Simulation summary

| Crystal | Symmetry | Method | DFT (r2SCAN+rVV10) work of adhesion to the copper (001) surface [J m-2] |
|---|---|---|---|
| tetragonal TaRh4Al5 | P4/mmm | r2SCAN+rVV10 | 3.36 |